## gas-phase dissociative ionization e⁻ + GaMe3(AsH3) → GaMe3 + AsH3⁺ + 2 e⁻
CCSD(T)//ωB97X-D3(BJ) results
remark: not checked against measurements
0 K thermochemical threshold energy: 9.91 eV

## the gas-phase dissociative ionization e⁻ + Hf(NH2) → Hf + NH2⁺ + 2 e⁻
B2GP-PLYP-D3(BJ)//ωB97X-D3(BJ) results
remark: not checked against measurements; an atom's spin-orbit lowering may be too small
0 K thermochemical threshold energy: 15.51 eV

## gas-phase electron-impact dissociative ionization ZrO + e⁻ → O⁺ + Zr + 2e⁻
B2GP-PLYP-D3(BJ)//ωB97X-D3(BJ) results
remark: not checked against measurements; a ground state's spin is unsure; an atom's spin-orbit lowering may be too small
0 K thermochemical threshold energy: 21.49 eV

## gas-phase dissociative ionization e⁻ + MgCl(NEt2) → Mg(NEt2)⁺ (rearranged) + Cl + 2 e⁻
r2SCAN-D4//ωB97X-D3(BJ) results
remark: not checked against measurements
0 K thermochemical threshold energy: 11.47 eV

## gas-phase negative ion formation via e⁻ + WH₂F → WHF + H⁻
B2GP-PLYP-D3(BJ)//ωB97X-D3(BJ) results
remark: not checked against measurements
0 K thermochemical threshold energy: 2.49 eV

## gas-phase EI fragmentation pathway Mo(CO)(N₂) + e⁻ → [Mo(N₂)]⁺ + CO + 2e⁻
r2SCAN-D4//ωB97X-D3(BJ) results
remark: not checked against measurements; a ground state's spin is unsure
0 K thermochemical threshold energy: 8.25 eV

## ionizing electron–LaCl₂(SH) collision producing LaCl₂ + SH⁺ + 2e in the gas phase
PBE0-D3(BJ)//ωB97X-D3(BJ) results
remark: not checked against measurements
0 K thermochemical threshold energy: 14.28 eV

## gas-phase dissociative ionization e⁻ + Ti(NEtMe)3 → Ti(NEtMe)2 + NEtMe⁺ (rearranged) + 2 e⁻
B2GP-PLYP-D3(BJ)//ωB97X-D3(BJ) results
remark: not checked against measurements
0 K thermochemical threshold energy: 8.78 eV

## Cl-atom loss on electron ionization of gaseous MoFCl₄ (products: MoFCl₃⁺ + Cl + 2 e⁻)
r2SCAN-D4//ωB97X-D3(BJ) results
remark: not checked against measurements
0 K thermochemical threshold energy: 11.11 eV

## gas-phase dissociative ionization e⁻ + TiCp2Me2 → TiCp2Me + CH3⁺ + 2 e⁻
ωB97M-V//ωB97X-D3(BJ) results
remark: not checked against measurements
0 K thermochemical threshold energy: 11.38 eV

## gas-phase dissociative electron attachment e⁻ + RuCp(allyl) → Ru(allyl) + Cp⁻
ωB97M-V//ωB97X-D3(BJ) results
remark: not checked against measurements
0 K thermochemical threshold energy: 2.55 eV

## gas-phase dissociative electron attachment e⁻ + CH2=CMeCOOMe → CH3OC(O)CCH2⁻ + CH3, parent molecule: methyl methacrylate
B2GP-PLYP-D3(BJ)//ωB97X-D3(BJ) results
remark: not checked against measurements
0 K thermochemical threshold energy: 2.60 eV